DFT results

| Crystal | Space group | Theory | Shear modulus [GPa] | Young's modulus [GPa] |
|---|---|---|---|---|
| rhombohedral LuSiO | R-3m | r2SCAN meta-GGA | 74 | 184 |
| orthorhombic Cu3Y2La4P3O6 | Cmcm | r2SCAN meta-GGA | 61 | 155 |
| tetragonal MgIn2Se4 (magnesium indium selenide) | I-4 | r2SCAN meta-GGA | 16 | 41 |
| cubic ScHfZn4 intermetallic | F-43m | r2SCAN meta-GGA | 67 | 166 |
| tetragonal Cd3ZnTe4 (cadmium zinc telluride) | I-42m | r2SCAN+rVV10 | 16 | 42 |
| rhombohedral Sc3Ni7B2 (scandium nickel boride) | R-3m | r2SCAN meta-GGA | 82 | 212 |
| orthorhombic Ba2ScGaSe5 (barium scandium gallium selenide) | Cmc21 | r2SCAN meta-GGA | 21 | 54 |
| orthorhombic SnZnAg2Te2S2 | Fmm2 | r2SCAN+rVV10 | 15 | 40 |